When an adlayer of TiCp on Si-terminated C49-TiSi2(021) (axes a < c < b) (1.36 nm² cell) is calculated with rev-vdW-DF2 (remark: lies above a mixture of thinner and denser layers in rev-vdW-DF2), the surface work function at 3.7 adsorbates/nm² is 3.67 eV and the layer-averaged Bader charge of the adsorbates at a surface density of 3.7 nm⁻² is 0.59 e.

When dissociation of adsorbed MoO$_{2}$Cl into MoO$_{2}$* and Cl* on Si-terminated t-MoSi$_{2}$(112) (tetragonal) is calculated with harmonic transition-state theory on RPBE//rev-vdW-DF2 (remark: the surface itself rearranges), the log₁₀ of the forward rate constant k$_{f}$ (s⁻¹) at 200 °C is 8.4, the log₁₀ of the forward rate constant k$_{f}$ (s⁻¹) at 300 °C is 9.1, the log₁₀ of the forward rate constant k$_{f}$ (s⁻¹) at 400 °C is 9.6 and the log10 of the backward rate constant in site⁻¹ s⁻¹ at 300 °C and unit coverages is 5.2.

We ran r2SCAN molecular dynamics on one impact of a neutral 25 eV Cl atom on rearranged form of amorphous SiO2 with F (incident along the normal, on a line that passes 0.56 Å from F 1.4 Å below the top and 0.92 Å from Si 2.3 Å below the top, slab at 0 K, depths below the host's highest atom, negative above it) (remark: the slab is thin for this impact; one trajectory, not a mean; a learned potential made the glass) and found that its projectile depth at 39.7 fs is 1.20 Å, its projectile depth at 60.7 fs is 1.45 Å, its projectile depth at 102.2 fs is 1.78 Å, its projectile depth at 140.7 fs is 1.57 Å, its projectile depth at 176.7 fs is 1.08 Å and its projectile depth at 218.7 fs is 0.86 Å.

We ran PBEsol on r2SCAN+rVV10 geometries on a shorted capacitor of tetragonal (P4mm) PbTiO3 (001) between Pt(001) electrodes (17 cation planes thick, ending in TiO2, fcc Pt strained to fit the film, abrupt single-domain model, with Hf in place of all the outermost cations at its top interface) (remark: not checked against measurements; a band edge may be pinned at the Fermi level) and found that its difference in electron barrier height averaged over both contacts (upward minus downward polarisation) is 0.78 eV.